DFT results

Task: estimate the r2SCAN+rVV10 result for the band of the Si-O stretch of O bonded to Ru and Si (one mode per cell) at the reacting site after the step O-H* + RuCp2 → O-Ru(C5H5)* + CpH on α-cristobalite SiO2(101) with 4.9 single silanols per nm² (1.6 nm² cell) (remark: such values missed their lab check in r2SCAN+rVV10; the product may have lower forms).
Answer: ν̃_harm 1016 cm⁻¹ and harmonic frequency with H replaced by D 1014 cm⁻¹